Calculated properties

GLLB-SC predicts that a sheet of Sn3S4Se2 (+3% biaxial strain in its plane) (remark: doubtful) has an effective mass of electrons of 0.42 m₀.
r²SCAN predicts that NaSbO2 (space group C2/c) has an effective mass of electrons of 0.39 m₀.
PBEsol predicts that Bi3Mg4Rb (space group P4/mmm) (remark: doubtful) has an effective mass of electrons of 0.36 m₀.
r2SCAN+D4 gives AlLaP2O6 (space group R-3m) (at 10 GPa) (remark: doubtful) an effective mass of electrons of 3.63 m₀.
PBEsol gives ZnCdMg2Te4 (space group Cm) (-1.5% uniaxial strain along [001]) an effective mass of electrons of 0.13 m₀.
HSE06 gives Be2Zn3S5 (space group R3m) (at 2.5 GPa) an effective mass of electrons of 0.40 m₀.
LDA predicts that ZnSiPBi (space group Cc) (remark: doubtful) has an effective mass of electrons of 0.05 m₀.
LDA gives PbHfO3 (space group P4mm) an effective mass of electrons of 0.29 m₀.